First-principles data

Ga7AlP8 (Pm) by hybrid DFT (HSE06) -> computed maximum bandgap in the neighbourhood of the Fermi energy 2.213 eV, computed E_gap (HOMO-LUMO) 2.213 eV
tetragonal CaMnRuSi2 (I-4m2, #119), Al replacing Si (Al_Si), 1 in every 10 substituted by DFT (r2SCAN) -> substitutional energy 1.09 eV